- α-Al2O3 [R-3c], interstitial O, charge +2, spin 1, about C1 symmetry, nucleus: Al with 6 O at 1.77 to 1.94 Å, 1.87 Å from the atom with the most spin: PBEsol on HSE06 geometries (remark: a lower, rearranged state exists; the ground state is unsure; the isotropic part lacks core polarization) isotropic hyperfine parameter a for ²⁷Al -5.53 MHz, ²⁷Al dipolar hyperfine coupling b (A∥ = a_iso + 2b) 1.69 MHz
- wurtzite AlN [P63mc], P on N's site, charge +3, spin 1/2, about C1 symmetry, nucleus: Al with 3 N at 1.83 to 1.86 Å and 1 P at 2.49 Å, 2.49 Å from the atom with the most spin: DD-PBE0 on HSE06 geometries (remark: a lower, rearranged state exists; the isotropic part lacks core polarization) isotropic hyperfine parameter a for ²⁷Al -1.56 MHz, ²⁷Al dipolar hyperfine coupling b (A∥ = a_iso + 2b) 6.65 MHz